Simulation summary

monoclinic ordered WS$_{1.25}$Se$_{0.75}$ (space group Cm), ordered Cm structure with 25% unlike-atom pairs
functional: r2SCAN+D3(BJ)
total energy minus that of the Cm configuration in which 50% of pairs are unlike: 4.980 meV per atom

monoclinic In$_3$P$_2$As (space group Cm), ordered Cm structure with 44% unlike-atom pairs
functional: PBEsol+D3
total energy minus that of the Cm configuration in which 50% of pairs are unlike: 1.850 meV per atom